Computed values

crystal & symmetry & system & theory & result & experiment \\
\hline
chalcopyrite cadmium silicon arsenide & - & Cd-site Sr, 1 in 8 & HSE06 & theoretical max. energy gap near E$_{F}$ 1.377 eV; theoretical energy gap between occupied and unoccupied states 1.377 eV & undoped CdSiAs2 (I-42d): band gap = 1.6 eV \\
GeHfMo & Pnma, No. 62 & (0 0 1) surface plane, 12.4 Å film & BEEF-vdW & density of states within about 0.2 eV of the Fermi energy 0.539 states/eV per atom & - \\